Computed values

We ran r2SCAN meta-GGA on BaAu₃Bi₃ (space group P6₃/m, No. 176) and found that its incompressibility is 48 GPa.

We ran r²SCAN+rVV10 on Hg₂CdTe₂S (space group P3m1, No. 156) and found that its incompressibility is 47 GPa.

When Y₂Pt₃Cu (space group R-3m, No. 166) is calculated with r2SCAN meta-GGA, the incompressibility is 158 GPa.

We ran r²SCAN+rVV10 on LaAl4 (space group I4/mmm) and found that its incompressibility is 74 GPa.

We ran r²SCAN+rVV10 on Rb3OCl (space group Pnma) and found that its incompressibility is 19 GPa.

When SnSe₂ (space group I-42d, No. 122) is calculated with r²SCAN+rVV10, the incompressibility is 19 GPa.

We ran GGA-PBEsol on Sc₈As₄S₃ (space group C2/m, No. 12) and found that its incompressibility is 90 GPa.

When Ti₃Ni₄Al₂ (space group P-3m1, No. 164) is calculated with r2SCAN meta-GGA, the incompressibility is 165 GPa.

When Y₃Ni₂Zn₉ (space group Immm, No. 71) is calculated with r2SCAN meta-GGA, the incompressibility is 92 GPa.

When Hf₆C₅ (space group C2/m, No. 12) is calculated with r2SCAN meta-GGA, the incompressibility is 209 GPa.

We ran r2SCAN meta-GGA on AgZn₂O(BO₃) (space group P2₁/c, No. 14) and found that its incompressibility is 86 GPa.

We ran r2SCAN meta-GGA on Sr2VO(PO4)2 (space group Cc) and found that its incompressibility is 106 GPa.

When Y₂HgTl (space group Fm-3m, No. 225) is calculated with r2SCAN meta-GGA, the incompressibility is 68 GPa.

When spinel ZnSc₂S₄ is calculated with r2SCAN meta-GGA, the incompressibility is 82 GPa.

When Fe6Ga2Al (space group C2/m) is calculated with r2SCAN meta-GGA, the incompressibility is 156 GPa.

We ran r2SCAN meta-GGA on NiCu₈ (space group P-3m1, No. 164) and found that its incompressibility is 170 GPa.